{"compound": "Zn0.67Mg0.33O (wurtzite), Ca content 8.33% of cation sites", "system": "no applied stress, one quasirandom Zn28Mg16Ca4O48 supercell, lowest-energy route found for polarity inversion of 48 f.u., path unconstrained", "method": "r2SCAN+rVV10", "remark": "not checked against measurements; its saddle is one of uniform reversal", "switching barrier Eb [meV per formula unit]": 38.2}
{"compound": "polar orthorhombic (Pca21) HfO2 with Al on 6.25% of the cation sites and Ta on 6.25% of the cation sites", "system": "(001) film at 0% biaxial strain, one quasi-random Hf28Al2Ta2O64 cell, uniform polarization reversal through the tetragonal structure", "method": "r2SCAN+rVV10", "remark": "not checked against measurements; the tetragonal structure is distorted", "switching barrier Eb [meV per formula unit]": 56.0, "energy of the switched state referenced to the as-built state, dopants staying on the same sites [meV per formula unit]": 2.3, "half of the polarisation reversal 2P_s along the c-axis [μC/cm²]": 49.1}
{"compound": "polar Pca2₁ Hf0.5Zr0.5O2 with cation-site fractions of 12.5% Y and 6.25% Mo", "system": "no applied stress, one quasirandom Hf13Zr13Y4Mo2O64 supercell, single-domain homogeneous reversal, Pbcm-mediated, O crossing from one side of the cation planes to the other", "method": "PBEsol", "remark": "not checked against measurements", "switching barrier Eb [meV per formula unit]": 167.7, "energy of the switched state referenced to the as-built state, dopants staying on the same sites [meV per formula unit]": 4.1, "half of the polarisation reversal 2P_s along the c-axis [μC/cm²]": 71.3}
{"compound": "wurtzite GaN with 4.17% of the anions replaced by As", "system": "mechanically free, Ga48N46As2 cell, homogeneous polarity inversion along the layered hexagonal pathway", "method": "PBEsol", "remark": "not checked against measurements", "switching barrier Eb [meV per formula unit]": 491.0, "energy of the switched state referenced to the as-built state, dopants staying on the same sites [meV per formula unit]": 0.0, "half of the polarisation reversal 2P_s along the c-axis [μC/cm²]": 130.3}
{"compound": "Pca2₁ ZrO2 with 6.25% Nd on cation sites, compensated by vacancies on 1.56% of O sites", "system": "Zr30Nd2O63 SQS (one configuration), (111) film strained biaxially by +2%, collective polarization reversal, anions crossing the cation planes, Pbcm-mediated", "method": "LDA", "remark": "not checked against measurements", "switching barrier Eb [meV per formula unit]": 140.9, "energy of the switched state referenced to the as-built state, dopants staying on the same sites [meV per formula unit]": -1.9, "half of the polarisation reversal 2P_s along the c-axis [μC/cm²]": 70.1}
{"compound": "wz-Al0.75Sc0.25N with Zr and compensating vacancies on 6.25% and 2.08% of the cation lattice sites, respectively", "system": "biaxially strained (-3%) (0001) film, single Al32Sc12Zr3N48 SQS, coherent polarization reversal through the layered hexagonal phase", "method": "r2SCAN+rVV10", "remark": "not checked against measurements", "switching barrier Eb [meV per formula unit]": 391.1, "energy of the switched state referenced to the as-built state, dopants staying on the same sites [meV per formula unit]": 9.5, "half of the polarisation reversal 2P_s along the c-axis [μC/cm²]": 121.1}
{"compound": "ZrO2 in the polar orthorhombic phase (space group Pca2_1, No. 29) with uncompensated V_O on 1.56% of O sites", "system": "(111) orientation, +2% equibiaxial strain, Zr32O63 simulation cell, homogeneous switching through the tetragonal (T) phase", "method": "HSE06 on r2SCAN+rVV10 geometries", "remark": "not checked against measurements", "switching barrier Eb [meV per formula unit]": 28.5}
{"compound": "wurtzite GaN with Ca on 25% of the cation sites and Sn on 25% of the cation sites", "system": "stress-free, one quasi-random Ga24Ca12Sn12N48 cell, uniform polarization reversal through the layered hexagonal structure", "method": "PBEsol", "remark": "not checked against measurements", "switching barrier Eb [meV per formula unit]": 213.9, "energy of the switched state referenced to the as-built state, dopants staying on the same sites [meV per formula unit]": 2.4}